Au2Cu2Co3Sc2 (Fmm2, orthorhombic)
functional: BEEF-vdW
remark: doubtful: it includes the strain energy of another functional's geometry
mixing energy relative to Sc2Co3Cu4 and Sc2Co3Au4 in the Fmmm structure: -31.31 meV per atom

Sc2Co3Cu3Au (Cm)
functional: MACE-MPA-0 (machine-learned potential)
remark: doubtful: the cell and its end members may not have kept one structure
mixing energy relative to Sc2Co3Cu4 and Sc2Co3Au4 in the Fmmm structure: -20.42 meV per atom